{"compound": "α-Al2O3", "system": "substitutional Nb on the Al site, M_tot = 2 μ_B at q = 0, M_tot = 3 μ_B at q = -1", "method": "HSE06", "ΔQ (0/-1) [amu^½ Å]": 1.01, "largest atom displacement on changing charge state, 0/-1 [Å]": 0.07}
{"compound": "B1 MgO", "system": "substitutional Fe on the Mg site, M_tot = 4 μ_B at q = 0, M_tot = 3 μ_B at q = -1", "method": "r2SCAN", "ΔQ (0/-1) [amu^½ Å]": 1.19, "largest atom displacement on changing charge state, 0/-1 [Å]": 0.13}
{"compound": "4H-SiC", "space_group": "P63mc", "system": "As on Si's site next to Cl on C's site, on the hexagonal site of C and the hexagonal site of Si, net spin 0 μB at charge +2 and 1 μB at charge +1, in a metastable form at charge +2", "method": "HSE06", "remark": "depends on the cell's size", "ΔQ (+2/+1) [amu^½ Å]": 1.38, "largest atom displacement on changing charge state, +2/+1 [Å]": 0.24}
{"compound": "diamond cubic Si", "space_group": "Fd-3m, No. 227", "system": "Sb on a lattice site next to Te on a lattice site, M_tot = 1 μ_B at q = +2, M_tot = 0 μ_B at q = +1", "method": "HSE06", "remark": "it has rearranged away from the named sites; the pair isn't bound at some charges", "ΔQ (+2/+1) [amu^½ Å]": 12.97, "largest atom displacement on changing charge state, +2/+1 [Å]": 0.90}
{"compound": "H interstitial near the Si(001) interface with Al2O3", "system": "6.3 Å into the amorphous Al2O3 from interface 1, the upper (001) face of Si against Al2O3, bonded to 1 O at charge +1, bonded to 2 Al at charge -1", "method": "HSE06", "remark": "one site in one model; one charge is only metastable; includes a wider rearrangement of the stack; not converged with the cell's size; its depth differs with its charge; this method missed its lab check; includes rebonding", "ΔQ (+1/-1) [amu^½ Å]": 17.9}
{"compound": "α-quartz SiO2", "space_group": "P3221", "system": "Al on Si's site next to C on Si's site, net spin 2 μB at charge +1 and 1 μB at charge 0", "method": "r2SCAN", "ΔQ (+1/0) [amu^½ Å]": 1.33, "largest atom displacement on changing charge state, +1/0 [Å]": 0.11}
{"compound": "N on O's site near the interface of amorphous SiO2 on amorphous InGaZnO4", "system": "1.3 Å into the amorphous InGaZnO4 from interface 1, at a site bonded to 1 Ga + 2 In", "method": "HSE06", "remark": "one site in one model; the glass itself may hold the carrier; includes a wider rearrangement of the stack; a lower state of another sort isn't counted; not converged with the cell's size; an unsure charge correction; this method missed its lab check; includes rebonding", "ΔQ (+5/0) [amu^½ Å]": 42.9}
{"compound": "beta-Si3N4", "space_group": "P6_3/m, No. 176", "system": "substitutional Ge on the Si site next to substitutional P on the Si site, M_tot = 0 μ_B at q = +1, M_tot = 1 μ_B at q = 0", "method": "HSE06", "remark": "one charge is never the lowest (negative U)", "ΔQ (+1/0) [amu^½ Å]": 2.49, "largest atom displacement on changing charge state, +1/0 [Å]": 0.22}
{"compound": "ferroelectric orthorhombic HfO2", "system": "substitutional Sr on the Hf site, M_tot = 1 μ_B at q = -1, M_tot = 0 μ_B at q = -2", "method": "DD-r2SCAN", "remark": "one charge is never the lowest (negative U)", "ΔQ (-1/-2) [amu^½ Å]": 3.38, "largest atom displacement on changing charge state, -1/-2 [Å]": 0.25}
{"compound": "monoclinic ZrO2", "system": "substitutional Sb on the Zr site, M_tot = 0 μ_B at q = +1, M_tot = 1 μ_B at q = 0", "method": "HSE06", "remark": "one charge is never the lowest (negative U)", "ΔQ (+1/0) [amu^½ Å]": 2.59, "largest atom displacement on changing charge state, +1/0 [Å]": 0.30}
{"compound": "zinc-blende AlAs", "space_group": "F-43m", "system": "vacancy of As, net spin 0 μB at charge +3 and 1 μB at charge +2", "method": "HSE06", "remark": "one charge is never the lowest (negative U)", "ΔQ (+3/+2) [amu^½ Å]": 3.69, "largest atom displacement on changing charge state, +3/+2 [Å]": 0.33}